Calculated properties

Calculations on Ta impurity at the Σ9 (221)[1-10] symmetric tilt grain boundary in face-centered cubic Ir (replacing Ir at the most open boundary site, coverage of one solute atom per 0.89 nm²) with r²SCAN (remark: this method missed its lab check) yield a segregation energy from a substitutional site in bulk Ir (negative if bound) of 0.02 eV.

With HSE06 ΔSCF, we obtain for an O atom (bonded to 2 Al at 1.73 to 1.83 Å and 1 Hf at 2.15 Å; 0.6 Å into the amorphous Al2O3 from the interface) in a stack of orthorhombic HfO2(100) slab supported on non-crystalline Al2O3 (remark: atoms' shifts narrowly missed their lab check; one small model of the interface) a core-level O 1s binding-energy shift (relative to the mean line inside the amorphous Al2O3) of -0.67 eV.

With DD-r²SCAN, we obtain for substitutional osmium on the indium site (OsIn) in cubic In2O3 (In site surrounded by 6 O atoms averaging 2.18 Å away, m_tot(q = +3) = 2 μB, m_tot(q = +2) = 3 μB, q = +3 not in its ground-state configuration) (remark: from an extrapolated curve; such barriers missed their lab check, and real ones can be far lower) a classical capture barrier from the configuration-coordinate curves (electron capture at charge +3) of 1.06 eV.

Calculations on CH3CH2I* dissociation to CH3CHI* + H* on C2H5/Ru(0001) with 4.9 C2H5 species/nm² (1.02 nm² surface supercell) with harmonic transition-state theory on optB88-vdW//rev-vdW-DF2 (remark: the same calculation in rev-vdW-DF2 missed its lab check on clean surfaces' barriers; the layer has a lower arrangement that the search missed; the barrier may be too high, as the path starts above the reactants' lowest state; the layer rearranges into a higher form than its reference, and a lower one may exist; the search may have missed a lower arrangement of the layer; may be too fast, as any rise to the separated fragments isn't counted; a reactant or product has no intact minimum) yield a log10 of the forward rate constant in s⁻¹ (200 °C) of -2.3, a log10 of the forward rate constant in s⁻¹ (300 °C) of 0.3, a log10 of the forward rate constant in s⁻¹ (400 °C) of 2.1 and a log10 of the reaction probability per collision from the gas (300 °C, if the layer doesn't block it) of -8.5.

Calculations on fluorine adatom on Si-terminated IrSi(011) (lattice axes b < a < c) bearing 5.1 preadsorbed Cl atoms per square nanometre (1.57 nm² surface supercell) with rev-vdW-DF2 (remark: this method missed its lab check on clean surfaces) yield an adsorption energy (negative if bound) of -4.69 eV and a change in adsorption energy from the clean surface (positive if weaker) of 0.83 eV.

With PBEsol, we obtain for wurtzite-structure Al0.67Sc0.33N containing 8.33 at.% calcium and 8.33 at.% titanium relative to total cations (fully relaxed, single Al24Sc16Ti4Ca4N48 SQS) (remark: the same calculation in r2SCAN+rVV10 missed its lab check) an optical permittivity perpendicular to c of 5.95 and an optical permittivity along c of 6.33.

Calculations on a shorted capacitor of polar (Pca21) Hf0.5Zr0.5O2 (001) between Ni(001) electrodes (6 cation planes thick, ordered alloy, fcc Ni strained to fit the film, abrupt single-domain model, polarization counted from cubic fluorite) with r²SCAN+rVV10 (remark: not checked against measurements) yield a lower principal strain of the electrode to fit the film (positive if tensile) of -3.2 % and a higher principal strain of the electrode to fit the film (positive if tensile) of 0.8 %.

Calculations on a free-standing (110) film of 6 cation layers cut from rutile (P42/mnm) TiO2 (2×1 cell, bare, doped with 1 Mg for Ti and 1 O vacancy per 38 Å² cell, dopants in the middle layers) with r²SCAN+rVV10 (remark: not checked against measurements) yield a solution energy (taking up rock-salt MgO and giving off rutile TiO2) of 1.622 eV per Mg and a magnitude of the change on doping in the vacuum-level step of 0.34 eV.

With rev-vdW-DF2//r²SCAN+rVV10, we obtain for the reaction CH4(g) + H* → CH3* + H2(g) (exchange with a surface group; the two bonds swap partners) at a surface Si atom on H-covered 3C-SiC(001)-2×1 (1.52 nm² cell) (remark: not checked against measurements) an adsorption energy before reaction (negative if bound) of -0.11 eV, a reaction energy (from the separated reactants to the separated products) of 0.31 eV, a reaction energy (from the separated reactants to the adsorbed products, before desorption) of 0.27 eV and a desorption energy of the gaseous product of 0.04 eV.

With RPBE, we obtain for a regular Si-O bond near the interface of SiO2 on 4H-SiC(11-20) (0.2 Å into the 4H-SiC from interface 1, total charge 0, reaction: Si-O + H2 → Si-H + H-O) (remark: one path at one site in one model; not checked against measurements) an energy of the initial state relative to the neutral site alone and H2 in the gas of 0.32 eV, an energy of the transition state relative to the neutral site alone and H2 in the gas of 3.42 eV and an energy of the final state relative to the neutral site alone and H2 in the gas of 2.11 eV.

With HSE06, we obtain for substitutional aluminum adjacent to substitutional germanium (AlC–GeC) in diamond (C) (lowest-energy configuration for each charge state) (remark: the pair may not be bound) a relaxation volume (charge 0) of 19.1 Å³, a slope of the formation energy with tensile biaxial strain in the (001) plane (charge 0) of -990 meV/%, a slope of the formation energy with tensile strain under uniaxial stress along [110] (charge 0, minimum over orientations) of -604 meV/% and a slope of the formation energy with tensile strain under uniaxial stress along [110] (charge 0, maximum over orientations) of -376 meV/%.

Calculations on SiH(CH3)3(ads) → SiH(CH3)2(ads) + CH3(ads) on F-covered Mo(110), initial F coverage 10.7 atoms nm⁻² (1.12 nm² surface supercell) with r²SCAN+rVV10//rev-vdW-DF2 (remark: the same calculation in rev-vdW-DF2 missed its lab check on clean surfaces' barriers; the layer has a lower arrangement that the search missed; the layer rearranges into a higher form than its reference, and a lower one may exist; only an estimate, as no saddle converged) yield an energy of the transition state relative to the gas-phase reactant of 0.07 eV.

With PBEsol on HSE06 geometries, we obtain for substitutional aluminum on the hafnium site adjacent to substitutional tantalum on the hafnium site (AlHf–TaHf) in Hf1 O4 Zr1 in Pc (polar orthorhombic phase, Hf and Zr in alternate (001) planes, charge +1, spin 1/2, about C1 symmetry, nucleus: Zr with 7 O at 2.01 to 2.37 Å, 2.37 Å from the atom with the most spin) (remark: the isotropic part is numerically unsure by about 3 MHz; the isotropic part lacks core polarization) an isotropic ⁹¹Zr hyperfine coupling a of 2.75 MHz.

With r²SCAN, we obtain for N on O's site next to Ta on Hf's site in HfO2 in Pca21 (in its lowest form at each charge) (remark: not checked against measurements) a relaxation volume (charge 0) of -1.4 Å³, a slope of the formation energy with tensile biaxial strain in the (001) plane (charge 0) of 33 meV/% and a slope of the formation energy with tensile strain under uniaxial stress along [100] (charge 0) of 6 meV/%.

With B2GP-PLYP-D3(BJ)//ωB97X-D3(BJ), we obtain for the gas-phase dissociation ScCp2(SH) → ScCp2 + SH (remark: not checked against measurements) a bond dissociation energy at 0 K of 4.01 eV.

Calculations on substitutional silver on the ruthenium site (AgRu) in Ru1 Si1 in Pm-3m (Δμi ≤ 0 and vacancy E_f ≥ 0 as the only bounds on the rich limits, no limits from other compounds) with RPBE on r²SCAN geometries (remark: not checked against measurements; may not be converged with the cell's size) yield a solution energy (Ru-rich, Ag from bulk Ag) of 3.00 eV and a solution energy (Si-rich, Ag from bulk Ag) of 2.53 eV.

With r²SCAN, we obtain for an O atom (bonded to 3 Ga; 3.24 Å from the defect) at an O vacancy with one H 2.3 Å away (charge -1; as H on metal; the missing O was bonded to 1 In and 3 Ga; the metals nearest to the vacant site are Ga at 1.6 Å, Ga at 1.7 Å, Ga at 2.3 Å, In at 2.7 Å and Ga at 3.3 Å) in amorphous In-Ga-O with In:Ga = 1:2 (remark: such values missed their lab check; a learned potential made the glass; metals trap two of the electrons, and in HSE06 such forms are almost never as stable as charge +1) a quadrupole coupling C_Q of ¹⁷O of 6.91 MHz and a field-gradient asymmetry η of 0.28.

With DD-PBE0 + transition-state theory with r²SCAN prefactors, we obtain for V_O defect in amorphous SnO2 (site-averaged) (remark: a learned potential made the glass; not checked against measurements; only 6 of 24 sites gave a value; in r2SCAN it would probably ionise first at most sites; a larger cell would probably lower r2SCAN's barrier at most sites) a log10 of the lowest-barrier hop's rate per second (charge 0, the vacancy moves, at 100 °C) of -15.1, a log10 of the lowest-barrier hop's rate per second (charge 0, the vacancy moves, at 250 °C) of -6.8 and a log10 of the lowest-barrier hop's rate per second (charge 0, the vacancy moves, at 400 °C) of -2.2.

Calculations on a surface O atom (bonded to O and 3 La; 2.3 Å below the adsorbate-free surface's top heavy atom; one of 2 alike) beside reacted H2O2 (split into 2 × OH (on La)) on bare hexagonal La2O3(0001) (coverage 0.83 per nm²) with r²SCAN ΔSCF on r²SCAN+rVV10 geometries (remark: its lab check passed, but had no case like this; other products may be lower; a little less sure, as it converged slowly) yield a core-level O 1s binding energy (from the vacuum level of the adsorbate-free surface, calibrated to one measured line) of 536.09 eV.

With rev-vdW-DF2, we obtain for one silver atom incorporated on the silicon sublattice of ScSi at 2.1 Å below the scandium-terminated (010) face (c < a < b setting) a height of Ag above the clean surface's top atoms of -2.03 Å, a displacement of Ag from the lattice site of 0.05 Å, a distance from Ag to the nearest Si of 2.56 Å, a distance from Ag to the nearest Sc of 2.80 Å, a Bader charge of Ag of -1.44 e and a largest displacement of a host atom of 0.13 Å.

With G0W0@ωB97X-D3(BJ)//ωB97X-D3(BJ), we obtain for gaseous Rh(Me-amd)(CO)2 (name: dicarbonyl(N,N'-dimethylacetamidinato)rhodium) (remark: not checked against measurements) a binding energy of occupied level 1 (counted from the highest, with levels of like energy grouped) of 7.8 eV, a binding energy of occupied level 2 (counted from the highest, with levels of like energy grouped) of 7.9 eV, a binding energy of occupied level 3 (counted from the highest, with levels of like energy grouped) of 8.7 eV, a binding energy of occupied level 4 (counted from the highest, with levels of like energy grouped) of 9.4 eV, a binding energy of occupied level 5 (counted from the highest, with levels of like energy grouped) of 9.9 eV and a binding energy of occupied level 6 (counted from the highest, with levels of like energy grouped) of 10.3 eV.

With PBEsol ΔSCF on r²SCAN+rVV10 geometries, we obtain for a C atom (in C4H12N2Sb; bonded to 3 H and N; one of 4 alike) of the adsorbed product of the step O-H* + Sb(NMe2)3 → O-Sb(NMe2)2* + HNMe2 on hydroxyl-terminated α-Al2O3(0001) at a bridging OH coverage of 15.3 nm⁻² (coverage 0.73 × 10¹⁴ cm⁻²) (remark: not checked against measurements; the product may have lower forms; less sure, as electrons probably drifted into a level that the hole pulls down) a core-level C 1s binding-energy shift (relative to C bonded to 3 H and N in gaseous Sb(NMe2)3) of -0.79 eV.

Calculations on an isolated pair of neutral Os and Tl atoms (lowest electronic state found, relative to the separate atoms) with scalar-relativistic MP2 (remark: not checked against measurements; lacks spin-orbit coupling, which matters here; less sure, as one determinant describes the pair poorly) yield an interaction energy (1.6 Å apart) of 26.57 eV, an interaction energy (1.8 Å apart) of 10.35 eV and an interaction energy (2.2 Å apart) of 0.049 eV.

Calculations on a Ga atom (with a share of the trapped electrons; neighbours O at 1.88, 1.95 and 1.97 Å; nearest metal Ga at 2.41 Å; 2.88 Å from the defect) at interstitial H (charge -1; as a hydroxyl; nearest metals Ga at 2.5 Å, Zn at 2.5 Å, Ga at 2.6 Å, Ga at 2.7 Å and Ga at 2.9 Å) in amorphous Ga-Zn oxide (Ga:Zn = 5:1) with r²SCAN (remark: such values missed their lab check; a learned potential made the glass; metals trap two of the electrons) yield a quadrupole coupling C_Q of ⁷¹Ga of -25.9 MHz and a field-gradient asymmetry η of 0.52.

Calculations on As1 In1 in F-43m (pulled along [111] under a steady isostatic pressure of 8 GPa, otherwise free to deform, stress and strain zeroed after pressurization) with r²SCAN yield a strain enthalpy (at 30% tensile strain) of 575.5 meV/atom.

With HSE06, we obtain for substitutional calcium on the gallium site adjacent to substitutional silicon on the gallium site (CaGa–SiGa) in α-GaN (charge +1, spin 1/2, about C1 symmetry, nucleus: Si with 4 N at 1.73 to 1.80 Å, part of the defect, 5.36 Å from the atom with the most spin) (remark: the isotropic part lacks core polarization) a principal ²⁹Si hyperfine value (smallest in size) of -0.04 MHz, a principal ²⁹Si hyperfine value (middle in size) of 0.28 MHz and a principal ²⁹Si hyperfine value (largest in size) of 0.30 MHz.

Calculations on gaseous MoO(C2H5)Cl2 with ωB97X-D3(BJ) yield a dipole moment of 1.42 D.

Calculations on the Si-N bond-breaking reaction in wet etching of silicon nitride (modeled as a Si(NH2)F2-N(SiH3)2 cluster) by aqueous HF2⁻ with NH4⁺ (microsolvated by 3 additional H2O, c(preassociated etchant) = 1 mol/L, associative path) with LC-ωPBE-D3(BJ)/SMD//B3LYP-D4 (remark: this method missed its lab check) yield a Gibbs energy of the fourth intermediate relative to the separated reactants (adduct, 25 °C) of -42.8 kJ/mol, a Gibbs energy of the fifth transition state relative to the separated reactants (Si-N breaks, 25 °C) of -21.8 kJ/mol and a Gibbs energy of the product complex relative to the separated reactants (25 °C) of -98.8 kJ/mol.

Calculations on tetragonal (P42/nmc) HfO2 with Sc on 6.25% of the cation sites and compensating vacancies on 1.56% of the O sites (clamped to the polar phase's (111) plane at +1% biaxial strain, in its own lowest orientation, one quasi-random Hf30Sc2O63 cell) with HSE06 on r²SCAN+rVV10 geometries (remark: the same calculation in r2SCAN+rVV10 missed its lab check; the tetragonal cell is distorted, and is tetragonal only on average) yield an energy relative to the polar Pca21 film of 42.6 meV per formula unit.

With r²SCAN+rVV10, we obtain for a single W adatom on Sn-substituted Cu(111) (Sn in 1/4 of the top layer) (remark: this method missed its lab check on metal adatoms; the adatom is metastable, as it's lower once it enters or rearranges the surface; functionals disagree on its spin; the added element's arrangement is assumed) an adsorption energy from the free atom (negative if bound) of -3.630 eV.

With PBEsol ΔSCF on HSE06+D3(BJ) geometries, we obtain for a Hf atom (bonded to 6 O at 2.04 to 2.29 Å; 3.4 Å from the defect's centre; 5.1 Å into the amorphous HfO2 from the interface) at interstitial H (charge +1; 6.7 Å into the amorphous HfO2 from the interface) in a stack of non-crystalline HfO2 on top of a single WSe2 monolayer (remark: atoms' shifts narrowly missed their lab check; one small model of the interface; includes a wider rearrangement of the stack; the frozen core made Hf's shifts 21% too large in test molecules) a core-level Hf 4f binding-energy shift (relative to the mean line inside the amorphous HfO2 without the defect) of 0.53 eV, an initial-state part of the Hf 4f shift (relative to the mean line inside the amorphous HfO2 without the defect) of 0.60 eV and a final-state (screening) part of the Hf 4f shift (relative to the mean line inside the amorphous HfO2 without the defect) of -0.07 eV.

Calculations on the polar Pca2₁ phase of HfO2 with 6.25 cat.% Sc and 6.25 cat.% P (σ = 0, Hf28Sc2P2O64 SQS (one configuration), homogeneous P reversal through P4_2/nmc) with HSE06 on r²SCAN+rVV10 geometries (remark: not checked against measurements; the path passes a structure below both polar states; the tetragonal structure is distorted) yield a switching barrier of 26.3 meV per formula unit.